Calculated properties

| compound | space group | case | functional | electron work function [eV] |
|---|---|---|---|---|
| Sc$_{4}$Ir$_{2}$Si | - | (0001)-oriented film, thickness ≈ 15 Å, indices referred to the ordered cell, Y substituted for the outermost Sc | DFT (r2SCAN) | 2.33 |
| ZrPtSi (10$\bar{1}$0) surface | P$\bar{6}$2m, no. 189 | film thickness 15.1 Å | N12 | 4.22 |